Calculated properties

interstitial Ca in amorphous Zn$_2$SiO$_4$, total cell charge 0, mean over cells of the lowest-energy site
functional: r2SCAN
remark: this method missed its lab check; a learned potential made the glass; charge or spin leaves the guest in some cells
distance between Ca and the closest atom: 2.20 angstrom